Relaxed structures from a DFT study of these cases:
- a 2-atom Au cluster on monolayer MoTe2
- a single Au adatom on monolayer MoTe2
- a 3-atom Au cluster on monolayer MoTe2
- a 4-atom Au cluster on monolayer MoTe2
- a 5-atom Au cluster on monolayer MoTe2
- a 6-atom Au cluster on monolayer MoTe2

They can include metastable forms and reference structures, such as a clean host or a free molecule. Learned potentials proposed many of the starting structures, and made any amorphous part.

A slab (Au5Mo16Te32, net moment 1 μB), relaxed in PBEsol:
53
Lattice="13.9651 0 0 6.9826 12.0942 0 0 0 21.7983" pbc="T T F"
Te 5.244 1.008 1.936
Te 8.726 1.008 1.921
Te 12.216 1.011 1.932
Te 3.486 4.027 1.944
Te 6.972 4.029 1.94
Te 5.235 7.047 1.946
Te 8.729 7.056 1.947
Te 12.209 7.061 1.929
Te 15.719 7.064 1.925
Te 6.983 10.068 1.924
Te 10.474 10.072 1.928
Te 13.965 10.08 1.936
Te 17.462 10.083 1.93
Te 1.758 1.007 1.953
Te 10.467 4.031 1.964
Te 13.971 4.036 1.967
Mo 6.993 0.006 3.736
Mo 10.462 0.005 3.732
Mo 5.23 3.02 3.749
Mo 8.704 3.002 3.744
Mo 6.985 6.042 3.748
Mo 17.445 6.044 3.747
Mo 13.967 6.098 3.731
Mo 5.24 9.073 3.737
Mo 8.727 9.08 3.744
Mo 12.213 9.07 3.737
Mo 15.72 9.073 3.733
Mo 6.976 12.077 3.725
Mo 10.502 12.069 3.739
Mo 1.76 3.02 3.766
Mo 12.215 3.007 3.759
Mo 10.476 6.065 3.754
Te 1.748 0.969 5.517
Te 5.253 0.999 5.549
Te 10.439 4.014 5.533
Te 13.98 4.071 5.501
Te 5.234 7.058 5.544
Te 13.97 10.082 5.534
Te 17.458 10.084 5.541
Te 8.732 1.001 5.564
Te 12.215 0.976 5.553
Te 3.504 4.037 5.567
Te 6.974 4.027 5.555
Te 8.721 7.068 5.555
Te 12.22 7.078 5.557
Te 15.717 7.079 5.552
Te 6.978 10.081 5.551
Te 10.481 10.067 5.554
Au 0.798 0.672 7.943
Au 10.875 2.863 7.913
Au 13.587 3.151 7.9
Au 12.379 1.256 9.302
Au 6.936 11.364 9.967

A slab (Au5Mo16Te32, net moment 0.9 μB), relaxed in rev-vdW-DF2:
53
Lattice="14.1524 0 0 7.0762 12.2564 0 0 0 22.0907" pbc="T T F"
Te 1.782 1.021 1.996
Te 5.315 1.023 1.981
Te 8.842 1.022 1.967
Te 12.379 1.023 1.973
Te 3.535 4.082 1.989
Te 7.066 4.083 1.988
Te 10.606 4.086 2.006
Te 14.158 4.091 2.006
Te 5.306 7.142 1.993
Te 8.844 7.15 1.991
Te 12.373 7.158 1.971
Te 15.932 7.16 1.97
Te 7.076 10.202 1.968
Te 10.615 10.207 1.972
Te 14.153 10.215 1.983
Te 17.695 10.216 1.974
Mo 7.085 0.006 3.788
Mo 10.602 0.003 3.781
Mo 8.822 3.044 3.796
Mo 12.379 3.048 3.804
Mo 1.783 3.064 3.814
Mo 5.3 3.06 3.802
Mo 7.079 6.123 3.801
Mo 10.617 6.148 3.801
Mo 17.68 6.125 3.799
Mo 14.153 6.18 3.778
Mo 5.309 9.195 3.789
Mo 8.843 9.2 3.794
Mo 12.376 9.191 3.789
Mo 15.932 9.195 3.786
Mo 7.069 12.239 3.773
Mo 10.644 12.231 3.787
Te 1.771 0.985 5.567
Te 5.321 1.012 5.608
Te 8.849 1.013 5.619
Te 12.379 0.991 5.6
Te 3.548 4.091 5.626
Te 7.069 4.08 5.614
Te 10.585 4.07 5.588
Te 14.164 4.124 5.554
Te 5.304 7.152 5.603
Te 8.84 7.162 5.613
Te 12.384 7.17 5.614
Te 15.925 7.171 5.609
Te 7.071 10.215 5.606
Te 10.62 10.204 5.612
Te 14.157 10.216 5.593
Te 17.693 10.221 5.601
Au 0.85 0.718 8.049
Au 11.037 2.955 8.042
Au 13.791 3.221 8.012
Au 12.551 1.284 9.397
Au 6.996 11.477 10.004

A slab (Au6Mo16Te32), relaxed in r2SCAN+rVV10:
54
Lattice="14.1584 0 0 7.0792 12.2615 0 0 0 22.1" pbc="T T F"
Te 1.767 1.021 2.017
Te 5.309 1.024 2.019
Te 8.852 1.021 2.017
Te 12.388 1.02 2.007
Te 3.535 4.098 1.989
Te 7.084 4.098 1.989
Te 10.618 4.079 2.003
Te 14.16 4.079 2.003
Te 12.389 7.136 1.997
Te 5.31 7.16 1.998
Te 8.848 7.153 1.991
Te 15.93 7.153 1.991
Te 7.075 10.221 2.001
Te 10.614 10.219 1.991
Te 14.162 10.219 1.991
Te 17.702 10.222 2.001
Mo 1.779 3.08 3.797
Mo 5.31 3.103 3.781
Mo 8.84 3.08 3.797
Mo 12.389 3.061 3.805
Mo 7.08 6.136 3.789
Mo 10.604 6.121 3.79
Mo 14.173 6.122 3.79
Mo 17.697 6.137 3.789
Mo 5.31 9.197 3.797
Mo 8.845 9.192 3.787
Mo 12.389 9.189 3.773
Mo 15.931 9.192 3.787
Mo 10.612 12.247 3.804
Mo 14.165 12.247 3.804
Mo 17.71 12.256 3.806
Mo 21.225 12.256 3.806
Te 1.759 1.022 5.584
Te 5.309 1.049 5.556
Te 8.859 1.022 5.584
Te 12.389 1.021 5.609
Te 3.544 4.107 5.596
Te 7.075 4.106 5.596
Te 10.615 4.089 5.598
Te 14.162 4.089 5.597
Te 12.389 7.144 5.559
Te 5.309 7.155 5.587
Te 8.844 7.154 5.592
Te 15.934 7.155 5.592
Te 7.081 10.209 5.6
Te 10.62 10.19 5.583
Te 14.157 10.19 5.582
Te 17.696 10.209 5.599
Au 2.614 0.08 8.001
Au 8.009 0.079 8.002
Au 12.391 8.192 8.071
Au 5.311 0.279 8.174
Au 11.037 10.303 8.959
Au 13.743 10.303 8.96

A slab (Au6Mo16Te32), relaxed in r2SCAN+rVV10:
54
Lattice="14.1584 0 0 7.0792 12.2615 0 0 0 22.1" pbc="T T F"
Te 1.77 1.02 1.991
Te 5.298 1.02 1.99
Te 8.848 1.021 2.016
Te 12.39 1.018 1.989
Te 3.547 4.09 2.002
Te 7.079 4.09 2.018
Te 10.616 4.091 1.989
Te 14.172 4.096 1.997
Te 5.311 7.153 2.007
Te 8.844 7.153 2.001
Te 12.387 7.154 1.991
Te 15.935 7.158 2.003
Te 7.077 10.213 2.001
Te 10.613 10.214 1.999
Te 14.152 10.209 1.99
Te 17.701 10.216 2.018
Mo 10.634 0.003 3.802
Mo 1.786 3.058 3.79
Mo 5.3 3.05 3.798
Mo 8.859 3.077 3.802
Mo 12.394 3.068 3.771
Mo 3.543 6.133 3.806
Mo 7.078 6.145 3.806
Mo 10.62 6.136 3.787
Mo 14.16 6.149 3.79
Mo 5.321 9.188 3.807
Mo 8.847 9.195 3.797
Mo 12.384 9.193 3.79
Mo 15.91 9.195 3.797
Mo 14.128 12.244 3.782
Mo 7.084 12.26 3.787
Mo 10.614 12.26 3.79
Te 1.77 1.016 5.593
Te 5.296 1.009 5.596
Te 8.828 1.01 5.558
Te 12.412 1.036 5.581
Te 3.54 4.083 5.598
Te 7.075 4.095 5.583
Te 10.643 4.1 5.581
Te 14.166 4.091 5.558
Te 5.309 7.152 5.61
Te 8.857 7.155 5.6
Te 12.384 7.156 5.593
Te 15.925 7.155 5.599
Te 7.086 10.224 5.6
Te 10.617 10.217 5.587
Te 14.14 10.213 5.596
Te 17.703 10.21 5.583
Au 8.313 3.827 8.005
Au 18.09 11.42 8.003
Au 13.246 3.563 8.059
Au 9.495 1.396 8.177
Au 12.105 1.34 8.966
Au 10.75 3.685 8.965

A slab (Au6Mo16Te32), relaxed in r2SCAN+rVV10:
54
Lattice="14.1584 0 0 7.0792 12.2615 0 0 0 22.1" pbc="T T F"
Te 1.771 1.028 1.991
Te 5.319 1.015 2.003
Te 8.874 1.039 2.002
Te 12.404 1.031 1.993
Te 3.536 4.083 1.988
Te 7.077 4.093 2.009
Te 10.607 4.094 2.023
Te 14.144 4.095 2.007
Te 15.927 7.135 1.987
Te 5.309 7.154 1.989
Te 8.846 7.152 2.01
Te 12.376 7.156 2.019
Te 7.079 10.223 1.991
Te 10.611 10.215 2.009
Te 14.157 10.188 2
Te 17.709 10.214 1.978
Mo 0.005 0.002 3.786
Mo 3.526 0 3.792
Mo 5.301 3.076 3.791
Mo 8.835 3.08 3.818
Mo 12.383 3.063 3.806
Mo 15.923 3.071 3.787
Mo 3.541 6.128 3.78
Mo 7.064 6.144 3.795
Mo 10.611 6.135 3.818
Mo 14.157 6.138 3.803
Mo 8.827 9.2 3.795
Mo 12.371 9.197 3.814
Mo 15.958 9.172 3.776
Mo 19.467 9.198 3.783
Mo 14.197 12.239 3.771
Mo 17.733 12.25 3.779
Te 5.336 1.005 5.54
Te 1.781 1.048 5.602
Te 8.884 1.01 5.555
Te 12.404 1.015 5.594
Te 3.525 4.076 5.595
Te 7.035 4.106 5.609
Te 10.616 4.09 5.613
Te 14.159 4.089 5.595
Te 15.943 7.143 5.59
Te 5.296 7.164 5.588
Te 8.831 7.161 5.6
Te 12.386 7.153 5.612
Te 7.064 10.223 5.591
Te 10.582 10.238 5.602
Te 14.189 10.19 5.55
Te 17.713 10.209 5.584
Au 3.58 1.934 7.886
Au 7.979 1.071 8.07
Au 6.157 3.141 8.055
Au 13.712 10.927 8.071
Au 10.996 11.385 8.063
Au 5.603 0.82 9.263

A slab (Au6Mo16Te32), relaxed in r2SCAN+rVV10:
54
Lattice="14.1584 0 0 7.0792 12.2615 0 0 0 22.1" pbc="T T F"
Te 1.769 1.028 2.006
Te 5.318 1.011 2.011
Te 8.859 1.032 2.014
Te 12.394 1.029 1.993
Te 3.543 4.083 1.982
Te 7.08 4.09 2.012
Te 10.611 4.089 2.023
Te 14.148 4.095 2.003
Te 15.931 7.136 1.992
Te 5.304 7.155 1.983
Te 8.852 7.154 1.994
Te 12.382 7.155 2.014
Te 7.076 10.223 1.987
Te 10.617 10.215 2.01
Te 14.16 10.202 2.001
Te 17.702 10.218 1.98
Mo 5.297 3.074 3.793
Mo 8.842 3.074 3.822
Mo 12.39 3.061 3.805
Mo 15.931 3.09 3.787
Mo 3.547 6.119 3.784
Mo 10.611 6.137 3.809
Mo 14.156 6.132 3.8
Mo 7.07 6.159 3.781
Mo 8.827 9.191 3.788
Mo 12.386 9.195 3.808
Mo 15.95 9.178 3.776
Mo 19.463 9.197 3.779
Mo 14.184 12.239 3.795
Mo 17.724 12.25 3.785
Mo 10.609 12.256 3.801
Mo 21.224 12.259 3.789
Te 5.32 1.014 5.562
Te 8.88 1.007 5.576
Te 12.393 1.016 5.598
Te 1.763 1.056 5.574
Te 3.539 4.084 5.604
Te 7.046 4.126 5.584
Te 10.623 4.093 5.609
Te 14.161 4.093 5.598
Te 15.944 7.143 5.585
Te 5.3 7.165 5.584
Te 8.835 7.16 5.595
Te 12.388 7.152 5.606
Te 7.062 10.214 5.587
Te 10.592 10.213 5.589
Te 14.189 10.188 5.574
Te 17.71 10.204 5.586
Au 3.07 1.447 7.945
Au 6.313 3.227 8.03
Au 7.929 1.041 8.097
Au 11.081 11.146 8.09
Au 13.759 10.924 8.206
Au 5.416 0.971 9.033

A slab (Au6Mo16Te32), relaxed in PBEsol:
54
Lattice="13.9651 0 0 6.9826 12.0942 0 0 0 21.7983" pbc="T T F"
Te 1.741 1.004 1.927
Te 5.228 1.004 1.924
Te 12.218 1.007 1.939
Te 3.499 4.033 1.936
Te 10.473 4.03 1.939
Te 13.972 4.035 1.942
Te 5.239 7.056 1.939
Te 8.728 7.053 1.937
Te 12.214 7.053 1.927
Te 15.716 7.061 1.936
Te 6.981 10.079 1.937
Te 10.467 10.074 1.928
Te 13.958 10.072 1.924
Te 8.732 1.01 1.968
Te 6.989 4.03 1.96
Te 17.459 10.085 1.96
Mo 0.004 0 3.74
Mo 1.764 3.013 3.734
Mo 5.227 3.006 3.74
Mo 12.224 3.026 3.737
Mo 3.495 6.049 3.745
Mo 6.982 6.063 3.749
Mo 10.475 6.05 3.74
Mo 13.965 6.068 3.734
Mo 5.251 9.062 3.749
Mo 8.727 9.07 3.738
Mo 12.213 9.068 3.73
Mo 15.691 9.07 3.741
Mo 10.468 12.09 3.73
Mo 13.933 12.076 3.731
Mo 10.492 0.005 3.765
Mo 8.741 3.036 3.765
Te 1.753 1.001 5.548
Te 5.217 0.993 5.549
Te 8.7 0.991 5.525
Te 3.493 4.029 5.549
Te 6.966 4.045 5.537
Te 13.985 4.043 5.513
Te 12.217 7.064 5.548
Te 15.709 7.057 5.549
Te 10.471 10.077 5.538
Te 13.942 10.068 5.549
Te 17.461 10.058 5.537
Te 12.248 1.02 5.561
Te 10.499 4.05 5.561
Te 5.236 7.054 5.56
Te 8.734 7.062 5.555
Te 6.991 10.08 5.555
Au 8.195 3.799 7.927
Au 17.862 11.246 7.926
Au 13.084 3.524 7.986
Au 9.363 1.375 8.115
Au 11.953 1.319 8.918
Au 10.609 3.647 8.918

A slab (Au6Mo16Te32), relaxed in rev-vdW-DF2:
54
Lattice="14.1524 0 0 7.0762 12.2564 0 0 0 22.0907" pbc="T T F"
Te 1.769 1.019 1.974
Te 5.296 1.019 1.972
Te 8.844 1.021 2.003
Te 12.385 1.018 1.974
Te 3.545 4.088 1.984
Te 7.076 4.088 2.001
Te 10.612 4.089 1.974
Te 14.165 4.093 1.983
Te 5.309 7.151 1.987
Te 8.842 7.151 1.983
Te 12.381 7.15 1.975
Te 15.927 7.154 1.984
Te 7.075 10.21 1.984
Te 10.609 10.21 1.98
Te 14.145 10.205 1.972
Te 17.693 10.212 2.001
Mo 0.004 0 3.787
Mo 10.631 0.004 3.803
Mo 5.297 3.048 3.795
Mo 1.786 3.055 3.788
Mo 8.857 3.077 3.803
Mo 12.387 3.066 3.774
Mo 3.542 6.13 3.801
Mo 7.075 6.144 3.802
Mo 10.616 6.132 3.787
Mo 14.153 6.148 3.788
Mo 5.321 9.183 3.802
Mo 8.844 9.192 3.794
Mo 12.379 9.189 3.788
Mo 15.902 9.191 3.795
Mo 14.121 12.238 3.781
Mo 10.609 12.254 3.788
Te 1.77 1.015 5.607
Te 5.292 1.008 5.61
Te 8.826 1.01 5.572
Te 12.405 1.036 5.603
Te 3.539 4.082 5.611
Te 7.07 4.095 5.593
Te 10.638 4.096 5.603
Te 14.161 4.09 5.569
Te 5.308 7.15 5.622
Te 8.853 7.153 5.612
Te 12.378 7.154 5.607
Te 15.919 7.152 5.611
Te 7.084 10.219 5.613
Te 10.612 10.212 5.601
Te 14.133 10.208 5.61
Te 17.696 10.204 5.593
Au 13.266 3.575 8.111
Au 8.296 3.848 8.052
Au 18.095 11.39 8.051
Au 9.486 1.392 8.227
Au 12.118 1.332 9.038
Au 10.75 3.702 9.038

A slab (Au6Mo16Te32), relaxed in PBEsol:
54
Lattice="13.9651 0 0 6.9826 12.0942 0 0 0 21.7983" pbc="T T F"
Te 1.752 1.012 1.932
Te 8.749 1.024 1.945
Te 12.234 1.016 1.928
Te 3.491 4.024 1.93
Te 6.977 4.035 1.949
Te 13.953 4.038 1.941
Te 15.711 7.039 1.926
Te 5.233 7.054 1.923
Te 8.725 7.056 1.943
Te 6.981 10.083 1.923
Te 10.468 10.081 1.949
Te 13.962 10.053 1.945
Te 17.462 10.076 1.916
Te 5.249 1 1.956
Te 10.462 4.037 1.957
Te 12.209 7.062 1.956
Mo 0.004 0 3.73
Mo 5.229 3.034 3.749
Mo 12.216 3.021 3.748
Mo 15.704 3.029 3.734
Mo 3.494 6.043 3.728
Mo 6.966 6.064 3.739
Mo 13.965 6.052 3.747
Mo 15.738 9.047 3.727
Mo 8.705 9.075 3.738
Mo 19.2 9.072 3.725
Mo 14.006 12.071 3.732
Mo 17.49 12.083 3.728
Mo 3.479 0.001 3.75
Mo 8.715 3.038 3.766
Mo 10.466 6.052 3.758
Mo 12.2 9.074 3.765
Te 5.267 0.991 5.521
Te 8.768 0.999 5.52
Te 12.237 1.002 5.546
Te 13.964 4.033 5.549
Te 15.726 7.042 5.545
Te 5.224 7.069 5.542
Te 8.711 7.064 5.55
Te 13.993 10.048 5.518
Te 6.964 10.082 5.543
Te 17.474 10.068 5.539
Te 1.752 1.034 5.563
Te 3.473 4.016 5.562
Te 10.476 4.036 5.563
Te 6.944 4.059 5.564
Te 12.217 7.051 5.563
Te 10.431 10.095 5.562
Au 3.511 1.982 7.767
Au 7.861 1.075 8.019
Au 6.081 3.159 7.997
Au 13.485 10.795 8.018
Au 10.787 11.271 7.998
Au 5.482 0.86 9.203

A slab (Au6Mo16Te32), relaxed in rev-vdW-DF2:
54
Lattice="14.1524 0 0 7.0762 12.2564 0 0 0 22.0907" pbc="T T F"
Te 1.773 1.026 1.978
Te 5.316 1.015 1.991
Te 8.866 1.038 1.987
Te 12.399 1.03 1.972
Te 3.536 4.079 1.974
Te 7.072 4.089 1.993
Te 10.602 4.091 2.003
Te 14.141 4.092 1.989
Te 5.306 7.15 1.969
Te 8.843 7.149 1.989
Te 15.92 7.133 1.969
Te 12.372 7.155 2
Te 7.075 10.218 1.971
Te 10.608 10.214 1.993
Te 14.15 10.189 1.986
Te 17.7 10.21 1.959
Mo 0.004 0.001 3.782
Mo 3.527 0.001 3.797
Mo 5.3 3.072 3.796
Mo 8.832 3.079 3.817
Mo 12.378 3.061 3.801
Mo 15.917 3.069 3.788
Mo 3.539 6.127 3.777
Mo 7.061 6.142 3.79
Mo 10.607 6.133 3.812
Mo 14.152 6.135 3.8
Mo 8.823 9.195 3.79
Mo 12.365 9.194 3.813
Mo 15.951 9.168 3.774
Mo 19.458 9.194 3.779
Mo 14.187 12.237 3.776
Mo 17.725 12.244 3.776
Te 1.777 1.045 5.616
Te 5.334 1.005 5.574
Te 8.88 1.01 5.57
Te 12.398 1.014 5.606
Te 3.524 4.076 5.611
Te 7.035 4.107 5.623
Te 10.614 4.09 5.624
Te 14.151 4.088 5.608
Te 12.381 7.148 5.623
Te 15.936 7.14 5.603
Te 5.295 7.16 5.6
Te 8.828 7.158 5.611
Te 7.061 10.217 5.602
Te 10.576 10.232 5.616
Te 14.182 10.188 5.566
Te 17.706 10.204 5.596
Au 3.57 1.949 7.932
Au 7.994 1.074 8.128
Au 6.165 3.163 8.114
Au 13.712 10.91 8.128
Au 10.975 11.375 8.118
Au 5.598 0.826 9.356
